Calculated properties

With B2GP-PLYP-D3(BJ)//ωB97X-D3(BJ), we obtain for the gas-phase dissociation Hf(OMe)3(OSiMe3) → Hf(OMe)2(OSiMe3) + OCH3 (remark: not checked against measurements) a dissociation energy at 0 K of 5.22 eV.
With r2SCAN-D4//ωB97X-D3(BJ), we obtain for MoCl5–N(SiMe3)2 bond cleavage in gaseous MoCl5[N(SiMe3)2], releasing N(SiMe3)2 (hmds: bis(trimethylsilyl)amido) (remark: not checked against measurements; the double hybrid and the other functionals disagree) a dissociation energy at 0 K of 1.41 eV.
Calculations on the gas-phase dissociation RhCp(N2) → RhCp + N2 with CCSD(T)//ωB97X-D3(BJ) (remark: not checked against measurements; some of this molecule's thresholds have a large triples correction; a ground state's spin is unsure) yield a dissociation energy at 0 K of 0.86 eV.
With ωB97M-V//ωB97X-D3(BJ), we obtain for the gas-phase dissociation BMe2Ph → BMePh + CH3 (remark: not checked against measurements) a dissociation energy at 0 K of 4.51 eV.
Calculations on the gas-phase dissociation Pt(vtms)(CO)2 → Pt(CO)2 + SiMe3(vinyl) (vtms: vinyltrimethylsilane) with ωB97M-V//ωB97X-D3(BJ) (remark: not checked against measurements) yield a dissociation energy at 0 K of 1.30 eV.
Calculations on dissociation of N,N'-dimethylacetamidinate from TaCl4(Me-amd) in the gas phase (Me-amd: N,N'-dimethylacetamidinato) with B2GP-PLYP-D3(BJ)//ωB97X-D3(BJ) (remark: not checked against measurements) yield a dissociation energy at 0 K of 4.43 eV.
Calculations on the gas-phase dissociation Cu(acac)(PMe3) → Cu(acac) + PMe3 (acac: acetylacetonato) with r2SCAN-D4//ωB97X-D3(BJ) (remark: not checked against measurements) yield a dissociation energy at 0 K of 2.11 eV.
Calculations on gas-phase WOF4(AsH3) fragmentation yielding WOF4 and AsH3 with CCSD(T)//ωB97X-D3(BJ) (remark: not checked against measurements; some of this molecule's thresholds have a large triples correction) yield a dissociation energy at 0 K of 0.37 eV.
With CCSD(T)//ωB97X-D3(BJ), we obtain for the gas-phase dissociation FeCp(OH) → Fe(OH) + Cp (remark: not checked against measurements; a ground state's spin is unsure) a dissociation energy at 0 K of 3.82 eV.